DFT results

Cs₂PbO₂ in P1̄, #2
functional: HSE
calculated electronic band gap: 2.69 eV

ZrSi₂O₆ in C2/c, #15, Nᵢ defect
functional: r2SCAN, against HSE06's band edges
donor energy level below the bottom of the conduction band: 4.51 eV
E_A − E_V: 3.20 eV
ionization energy of the deepest defect level, measured from the nearer band edge: 3.20 eV